Within r²SCAN, Cu substituting for Ga at the As core of the Lomer edge dislocation in GaAs in F-43m, cubic (Burgers vector 1/2⟨110⟩, line along ⟨110⟩, glide plane (001), core structure: 5/7 ring, one defect per 16.0 Å of line) (remark: this method missed its lab check in Si; the clean dislocation would itself be charged; includes the potential of a charged line, which depends on the cell; the crystal between the cell's cores is strongly sheared) is found to have a binding energy to the dislocation (positive if they attract, charge -2) of 1.25 eV.